{"compound": "trigonal plutonium sesquioxide(0001) slab", "space_group": "P3̄m1, no. 164", "system": "11.7-Å-thick slab", "method": "LDA+U", "remark": "doubtful", "WF [eV]": 4.37}
{"compound": "rhombohedral RbSmSe₂(112̄0) slab", "space_group": "R3̄m, no. 166", "system": "4.3-Å-thick slab", "method": "PBEsol", "WF [eV]": 4.42}
{"compound": "monoclinic In₅Sn₆(110) slab", "space_group": "C2/m, no. 12", "system": "5.4-Å-thick slab", "method": "HISS", "WF [eV]": 4.33}
{"compound": "orthorhombic PdCu₅Zn₆(010) slab", "space_group": "Cmmm, no. 65", "system": "17.2-Å-thick slab", "method": "SG4", "WF [eV]": 4.41}
{"compound": "orthorhombic ZrAsS(100) slab", "space_group": "Immm, no. 71", "system": "7.2-Å-thick slab", "method": "r²SCAN+SOC", "WF [eV]": 4.27}
{"compound": "trigonal VWTaC₃(112̄0) slab", "space_group": "P3m1, no. 156", "system": "4.6-Å-thick slab", "method": "rev-vdW-DF2", "WF [eV]": 4.78}
{"compound": "orthorhombic Nb₂WMo₄(100) slab", "space_group": "Fmm2, no. 42", "system": "4.7-Å-thick slab", "method": "HISS", "WF [eV]": 3.76}
{"compound": "Mn2Pt5Zn", "space_group": "Pbam", "system": "(100) surface, 10.9 Å film", "method": "PBEsol", "WF [eV]": 4.70}
{"compound": "tetragonal RhCu₃(100) slab", "space_group": "I4/mmm, no. 139", "system": "7.3-Å-thick slab", "method": "r²SCAN+SOC", "WF [eV]": 4.72}
{"compound": "tetragonal VPd(001) slab", "space_group": "P4/nmm, no. 129", "system": "5.9-Å-thick slab", "method": "optB86b-vdW", "WF [eV]": 5.08}
{"compound": "HfAu₂Zn", "system": "slab cut parallel to the (110) plane, t ≈ 9 Å, outermost Hf atoms replaced with Zr", "method": "r²SCAN", "WF [eV]": 4.48}
{"compound": "cubic Pd₂AuZn(110) slab", "space_group": "Fm3̄m, no. 225", "system": "11.0-Å-thick slab", "method": "r²SCAN+SOC", "WF [eV]": 4.89}
{"compound": "tetragonal ScPtCu(100) slab", "space_group": "I4mm, no. 107", "system": "8.4-Å-thick slab", "method": "r²SCAN", "WF [eV]": 3.78}
{"compound": "tetragonal La₃Ti₂N₆(101) slab", "space_group": "I4/mmm, no. 139", "system": "3.9-Å-thick slab", "method": "PBEsol", "WF [eV]": 4.18}
{"compound": "TiRu", "system": "slab cut parallel to the (110) plane, ≈9-Å-thick layer", "method": "PBEsol", "WF [eV]": 4.65}
{"compound": "cubic Rh₂ZnGe(110) slab", "space_group": "Fm3̄m, no. 225", "system": "10.6-Å-thick slab", "method": "optB86b-vdW", "WF [eV]": 5.03}
{"compound": "orthorhombic Y₄AlSe₂(010) slab", "space_group": "Cmcm, no. 63", "system": "13.2-Å-thick slab", "method": "HISS", "WF [eV]": 2.93}
{"compound": "Ti2NbB4", "space_group": "Immm", "system": "(010) surface, 8.1 Å film", "method": "r²SCAN+SOC", "WF [eV]": 4.48}
{"compound": "Zr2Pt2GaBi", "space_group": "I-42d", "system": "(110) surface, 6.7 Å film", "method": "LDA", "WF [eV]": 4.28}
{"compound": "Ag6Cu", "space_group": "R-3m", "system": "(11-20) surface, 7.1 Å film", "method": "r²SCAN", "WF [eV]": 4.12}
{"compound": "TaRuSi", "space_group": "P21/m", "system": "(010) surface, 7.4 Å film", "method": "PBEsol", "WF [eV]": 4.61}
{"compound": "monoclinic ScInAl₂N₄(010) slab", "space_group": "C2/m, no. 12", "system": "4.6-Å-thick slab", "method": "HISS", "remark": "doubtful: the run may have ended in a false, metastable or unconverged electronic or spin state", "WF [eV]": 4.46}
{"compound": "HfPtPd₂", "system": "slab cut parallel to the (100) plane, approximately 10 Å in thickness, {110}-oriented in the parent tetragonal frame, silver in place of the outermost palladium", "method": "r²SCAN", "WF [eV]": 4.47}
{"compound": "monoclinic In₂Au₂Sn(010) slab", "space_group": "P2₁/m, no. 11", "system": "9.4-Å-thick slab", "method": "HISS+SOC", "WF [eV]": 4.53}